DFT results

When the reaction [C5H9O2]* + Hf(NMe2)4 → NMe2* + [C5H9O2]Hf(NMe2)3 (Hf(NMe2)4 = tetrakis(dimethylamido)hafnium) at a full inhibitor layer of pivalic acid (bound by tBuCOOH + OH* → C5H9O2* + H2O; 2.8 per nm²), less one molecule per cell, on amorphous SiO2 with 4.1 OH/nm² (1.45 nm² periodic slab, gas held at 10 Pa) is calculated with transition-state theory on HSE06-D3(BJ)//r2SCAN+rVV10 (remark: not checked against measurements; an unconfirmed saddle; one patch of a glass that a learned potential made; the separated products may be too high; the slab has a lower form; with estimated vibrations), the lg(r_net / s⁻¹) per site, competing pathways excluded, T = 150 °C is -11.9, the lg(r_net / s⁻¹) per site, competing pathways excluded, T = 250 °C is -10.7 and the lg(r_net / s⁻¹) per site, competing pathways excluded, T = 350 °C is -9.8.
When the reaction O-H* + MoO2Br2 → O-MoO2Br* + HBr at a full inhibitor layer of acetic acid (bound by AcOH + OH* → C2H3O2* + H2O; 5.4 per nm²) on amorphous Al2O3 with 7.2 OH/nm² (1.11 nm² periodic slab, gas held at 10 Pa) is calculated with transition-state theory on r2SCAN+rVV10 (remark: not checked against measurements; one patch of a glass that a learned potential made; the reference layer relaxed to a lower form; the slab has a lower form; with estimated vibrations), the lg(r_net / s⁻¹) per site, competing pathways excluded, T = 250 °C is -8.3, the lg(r_net / s⁻¹) per site, competing pathways excluded, T = 400 °C is -6.6 and the lg(r_net / s⁻¹) per site, competing pathways excluded, T = 550 °C is -5.5.
We ran transition-state theory on ωB97M-V//r2SCAN+rVV10 on the reaction N-H* + Ru(EtCp)(NC4H4) → N-Ru(EtCp)* + pyrrole (Ru(EtCp)(NC4H4) = (ethylcyclopentadienyl)(pyrrolyl)ruthenium) at a full inhibitor layer of acetylacetone (enol) (bound by Hacac + NH2* → C5H7O2* + NH3; 3.4 per nm²), less one molecule per cell, on a-Si3N4 slab terminated by NH2 (4.3 nm⁻²) and NH (4.3 nm⁻²) (1.16 nm² periodic slab, gas held at 10 Pa) (remark: not checked against measurements; its edge-sharing tetrahedra may be unusually reactive; one patch of a glass that a learned potential made; the slab has a lower form; with estimated vibrations) and found that its lg(r_net / s⁻¹) per site, competing pathways excluded, T = 150 °C is -23.4, its lg(r_net / s⁻¹) per site, competing pathways excluded, T = 250 °C is -19.3 and its lg(r_net / s⁻¹) per site, competing pathways excluded, T = 350 °C is -16.5.
We ran transition-state theory on optB88-vdW//r2SCAN+rVV10 on the reaction MoO2Cl2 → MoO2Cl* + Cl* at a full inhibitor layer of methanethiol (bound by MeSH → CH3S* + ½ H2; 7.8 per nm²), less one molecule per cell, on clean (110) facet of Mo (1.54 nm² periodic slab, gas held at 10 Pa) (remark: not checked against measurements; a product has no bond to the surface, and might desorb; its electronic state is in doubt; the product can fall back, so it assumes a further step that takes 1 s; with estimated vibrations) and found that its lg(r_net / s⁻¹) per site, competing pathways excluded, T = 250 °C is -15.9, its lg(r_net / s⁻¹) per site, competing pathways excluded, T = 400 °C is -12.3 and its lg(r_net / s⁻¹) per site, competing pathways excluded, T = 550 °C is -11.4.
When the reaction O-H* + MoCl5 → O-MoCl4* + HCl at a full inhibitor layer of aniline (bound by aniline + OH* → C6H6N* + H2O; 4.2 per nm²), less one molecule per cell, on amorphous HfO2 with 6.7 OH/nm² (1.19 nm² periodic slab, gas held at 10 Pa) is calculated with transition-state theory on rev-vdW-DF2//r2SCAN+rVV10 (remark: not checked against measurements; its electronic state is in doubt; one patch of a glass that a learned potential made; other bonds change too; with estimated vibrations), the lg(r_net / s⁻¹) per site, competing pathways excluded, T = 250 °C is 1.8, the lg(r_net / s⁻¹) per site, competing pathways excluded, T = 400 °C is 1.0 and the lg(r_net / s⁻¹) per site, competing pathways excluded, T = 550 °C is 0.4.
We ran transition-state theory on optB88-vdW//r2SCAN+rVV10 on the reaction MoCl4* + H2 → MoHCl3* + HCl on TiN(111), with a full layer of O in the places of the next N, and H on one O in three, carrying the product of O-H* + MoCl5 → O-MoCl4* + HCl (0.93 nm² periodic slab, gas held at 10 Pa) (remark: not checked against measurements; a higher saddle may lie on the way; an unconfirmed saddle; from a constrained structure, not a true saddle; the precursor's own reaction is doubtful) and found that its lg(r_net / s⁻¹) per site, competing pathways excluded, T = 150 °C is -9.1, its lg(r_net / s⁻¹) per site, competing pathways excluded, T = 250 °C is -6.7, its lg(r_net / s⁻¹) per site, competing pathways excluded, T = 350 °C is -5.2 and its lg(r_net / s⁻¹) per site, competing pathways excluded, T = 450 °C is -4.0.
We ran transition-state theory on optB88-vdW//r2SCAN+rVV10 on the reaction C4H11OSi* + H2O → SiMe3(OMe) + OH* at a full inhibitor layer of methoxytrimethylsilane (bound by SiMe3(OMe) → SiC4H11O* + ½ H2; 2.7 per nm²) on bare W(110) (1.48 nm² cell, gas at 10 Pa) (remark: r2SCAN+rVV10 missed its lab check on layers' densities and losses; some of the layer's molecules broke further as it was packed; the loss may only thin the layer) and found that its lg(r_net / s⁻¹) per site, competing pathways excluded, T = 150 °C is -2.5, its lg(r_net / s⁻¹) per site, competing pathways excluded, T = 250 °C is -2.1, its lg(r_net / s⁻¹) per site, competing pathways excluded, T = 350 °C is -1.8 and its lg(r_net / s⁻¹) per site, competing pathways excluded, T = 450 °C is -1.6.
When the reaction Ru(tmm)(CO)3 → C7H5O3Ru* + H* (by C-H scission; Ru(tmm)(CO)3 = tricarbonyl(trimethylenemethane)ruthenium) at a full inhibitor layer of bis(dimethylamino)dimethylsilane (bound by SiMe2(NMe2)2 → SiC6H17N2* + ½ H2; 1.9 per nm²) on clean (0001) facet of Ru (1.57 nm² periodic slab, gas held at 10 Pa) is calculated with transition-state theory on optB88-vdW//r2SCAN+rVV10 (remark: not checked against measurements; an unconfirmed saddle; assumes that the H is carried off; the inhibitors move aside, over an unknown barrier; with estimated vibrations), the lg(r_net / s⁻¹) per site, competing pathways excluded, T = 150 °C is -7.7, the lg(r_net / s⁻¹) per site, competing pathways excluded, T = 250 °C is -6.4 and the lg(r_net / s⁻¹) per site, competing pathways excluded, T = 350 °C is -5.6.
We ran transition-state theory on optB88-vdW//r2SCAN+rVV10 on the reaction Ru(tmm)(CO)3 → Ru(tmm)(CO)2* + CO (Ru(tmm)(CO)3 = tricarbonyl(trimethylenemethane)ruthenium) at a full inhibitor layer of trimethoxy(propyl)silane (bound by Si(nPr)(OMe)3 + H* → SiC5H13O2* + CH4O; 2.0 per nm²) on amorphous TiO2 with 4.1 OH/nm² (1.46 nm² periodic slab, gas held at 10 Pa) (remark: not checked against measurements; one patch of a glass that a learned potential made; with estimated vibrations) and found that its lg(r_net / s⁻¹) per site, competing pathways excluded, T = 150 °C is -12.5, its lg(r_net / s⁻¹) per site, competing pathways excluded, T = 250 °C is -10.3 and its lg(r_net / s⁻¹) per site, competing pathways excluded, T = 350 °C is -8.8.
When the reaction HfCp(NMe2)3 → C11H22HfN3* + H* (by C-H scission; HfCp(NMe2)3 = (cyclopentadienyl)tris(dimethylamido)hafnium) at a full inhibitor layer of 3-hexyne (bound by hexyne → C6H9* + ½ H2; 2.7 per nm²), less one molecule per cell, on clean (111) facet of Cu (1.48 nm² periodic slab, gas held at 10 Pa) is calculated with transition-state theory on optB88-vdW//r2SCAN+rVV10 (remark: not checked against measurements; an unconfirmed saddle; assumes that the H is carried off; the inhibitors move aside, over an unknown barrier; with estimated vibrations), the lg(r_net / s⁻¹) per site, competing pathways excluded, T = 150 °C is -1.7, the lg(r_net / s⁻¹) per site, competing pathways excluded, T = 250 °C is -1.8 and the lg(r_net / s⁻¹) per site, competing pathways excluded, T = 350 °C is -1.9.
We ran transition-state theory on rev-vdW-DF2//r2SCAN+rVV10 on the reaction O-H* + MoO2Cl2 → O-MoOCl2(OH)* on amorphous Ta2O5 with 4.7 OH/nm² (1.27 nm² periodic slab, gas held at 10 Pa) (remark: this method missed its lab check on sticking probabilities; a lower path may exist; a proton moves first, over the path's highest saddle; includes a surface proton's move; one patch of a glass that a learned potential made; other bonds change too; the product can fall back, so it assumes a further step that takes 1 s; the slab has a lower form) and found that its lg(r_net / s⁻¹) per site, competing pathways excluded, T = 150 °C is 1.5, its lg(r_net / s⁻¹) per site, competing pathways excluded, T = 250 °C is 0.8, its lg(r_net / s⁻¹) per site, competing pathways excluded, T = 350 °C is -1.4 and its lg(r_net / s⁻¹) per site, competing pathways excluded, T = 450 °C is -3.1.